Simulation summary

When Pb3Ag2Br8 (C2/m) is calculated with r²SCAN+rVV10, the average electron effective mass is 0.55 mₑ.
We ran r2SCAN on TlBi2ScO6 (R3) and found that its average electron effective mass is 1.60 mₑ.